Simulation summary

[PET-OMAD-S (machine-learned potential)] Sc5SbP4 (space group Immm): formation energy from the elements = -1.40 eV/atom
[PET-OMat-S+D3(BJ) (machine-learned potential)] Rb2HgTe (space group Fm-3m): cell volume per atom = 38.8 A^3/atom
[HSE] Y2Ni2Te (space group P-6m2): cell volume per atom = 22.2 A^3/atom
[vdW-DF-cx] MgZn2F6 (space group P-31m): cell volume per atom = 11.5 A^3/atom